[r2SCAN-L] orthorhombic HfTaN (Cmmm), at the lattice parameters of HfZrN: DOS within ~0.2 eV of EF = 0.547 states/eV per atom
[TASK] monoclinic Ga2O3: computed energy gap = 4.03 eV; vs experiment: band gap = 4.6 eV (β)
[PBEsol] trigonal CsNaSeF6 (P312): E_f = -2.27 eV atom⁻¹
[rVV10] rhombohedral TiSnPtS6 (R3), under biaxial strain of +2.4% in the (0001) plane: average in-plane stress (σxx + σyy)/2 (tensile > 0) = 2.693 GPa